1. reaction Al(N(CH3)2)2* → Al(N(CH3)2)* + N(CH3)2* on Al/Cu-terminated η2-CuAl(001) (axes b < c < a): r2SCAN+rVV10//rev-vdW-DF2 (remark: the same calculation in rev-vdW-DF2 missed its lab check; the barrier may be too low, as DFT didn't follow the whole path) activation barrier from the adsorbed reactant 1.43 eV
2. AlN, Sc(Al)–N(i) pair, charge +1, spin 1, about Cs symmetry, nucleus: Sc with 6 N at 2.02 to 2.55 Å, part of the defect, 2.14 Å from the atom with the most spin: hybrid DFT (HSE06) net spin on the atom (in its Voronoi cell) 0.057 electrons, net s spin on the atom (in its PAW sphere) 0.001 electrons, net p spin on the atom (in its PAW sphere) 0.005 electrons, net d spin on the atom (in its PAW sphere) 0.052 electrons
3. hydroxylated α-cristobalite SiO2(101) (single silanols, 4.9 OH/nm²), band of the antisymmetric Ru-C stretch of C bonded to O and Ru (one mode per cell) at the reacting site after the step O-Ru(C5H5)(CO)2* + H2O → O-Ru(OH)(CO)2* + CpH (earlier: RuCpEt(CO)2 binds at O-H and loses Et as C2H6), 1.6 nm² supercell: DFT (PBEsol) (remark: such values missed their lab check in r2SCAN+rVV10; the product may have lower forms; less sure, as it couples to atoms that were held) harmonic wavenumber 544 cm-1
4. amorphous In-Zn mixed oxide with a molar In-to-Zn ratio of 1:2, Zn atom (bonded to 4 O; 3.97 Å from the defect) at an O vacancy holding one H (charge +1; as H on metal; the missing O was bonded to 4 Zn; nearest metals Zn at 1.8 Å, Zn at 1.8 Å, Zn at 2.0 Å, Zn at 2.4 Å and Zn at 3.1 Å): DFT (r2SCAN) (remark: such values missed their lab check; a learned potential made the glass) quadrupole coupling C_Q of ⁶⁷Zn 16.1 MHz, field-gradient asymmetry η 0.89
5. ordered Hf0.5Zr0.5O2 (space group Pc, No. 7), Y(Zr)–V(O) pair, 1Hf+2Zr-coordinated O site (mean 2.11 Å), net spin polarization 0 μB in the +1 charge state and 1 μB in the 0 charge state: DD-r2SCAN (remark: the host also self-traps holes; such values missed their lab check) emission width at 0 K (hole capture at charge 0) 0.52 eV
6. elementary step Al(CH3)2Cl* → Al(CH3)Cl* + CH3* over the Al/Sc termination of Al3Sc(111) after deposition of 16.4 Al atoms per nm², 1.16 nm² surface supercell: rev-vdW-DF2 (remark: the saddle has no imaginary mode on a rigid slab; the surface itself rearranges) Al-C distance in the transition state (breaking bond) 2.33 Å, net Bader charge on the adsorbate in the transition state -0.99 e, zero-point correction to the forward barrier -0.01 eV
7. aminated m-HfO2(001) with 3.8 bridging NH2/nm² and 3.8 bridging OH/nm², Hf atom (bonded to 4 N, and to O and N of the surface) of intact adsorbed Hf(NMe2)4, adsorption density 0.95 nm⁻²: PBEsol ΔSCF on r2SCAN+rVV10 geometries (remark: its lab check passed, but had no case like this; the surface is metastable, as it has a lower form; at best metastable, as a reacted form is lower; less sure for a transition metal in a compound) core-level Hf 4f7/2 binding-energy shift (relative to the substrate's own line) -0.85 eV
8. 3-atom Sb cluster on the bare RuO2(110) surface, lowest-energy 2D structure, lying flat: DFT (PBEsol) (remark: the slab's magnetism may be an artefact) shortest Sb-Sb distance within the cluster 2.95 Å, shortest distance to a surface O atom 2.03 Å, net Bader charge on the cluster 2.30 e, net Hirshfeld spin moment on the cluster 0.0 μB, adhesion energy against the free cluster frozen in this shape (positive if bound) 5.53 eV
9. ZrO2:(Sc,Mo) in the polar Pca2₁ phase, on 6.25% and 3.12% of cation sites respectively, mechanically free, single SQS configuration Zr29Sc2MoO64, uniform polarization flip, spacer layers turn polar and polar layers turn into spacers: DFT (LDA) (remark: not checked against measurements) energy of the reversed state relative to the start, with the dopants left in place 1.2 meV per formula unit, spontaneous polarization (half the charge switched along c) 56.3 μC/cm²
10. (100)-oriented Si0.5Ge0.5 (2×1 surface reconstruction, termination of 1 Cl/dimer atom), one impact of a neutral 25 eV Xe atom, normal incidence, impact parameter 0.53 Å to Cl (2.0 Å above the top) and 1.22 Å to Ge (at the top), slab at 0 K: r2SCAN molecular dynamics (remark: one trajectory, not a mean) closest approach of the projectile to any Cl atom 2.03 Å, closest approach of the projectile to any Ge atom 2.80 Å, closest approach of the projectile to any Si atom 2.77 Å, greatest recoil energy of any of the slab's Si atoms 3.76 eV, greatest recoil energy of any of the slab's Ge atoms 12.34 eV, greatest recoil energy of any of the slab's Cl atoms 3.97 eV
11. c-In2O3, Se(O), charge +1, spin 1/2, about C1 symmetry, nucleus: Se with 1 O at 2.36 Å and 4 In at 2.42 to 2.90 Å, part of the defect and with the most spin: DD-PBE0 on HSE06 geometries (remark: this charge is never the stable one) net spin on the atom (in its Voronoi cell) 0.413 electrons
12. SiMe3Cl adsorbed on fluorinated rutile GeO2(110), with 5.6 terminal F and 5.6 bridging F per nm², molecular adsorbate, areal density 0.93 nm⁻²: r2SCAN+rVV10 net Bader charge on the adsorbate 0.05 e, vacuum level shift on adsorption -0.52 eV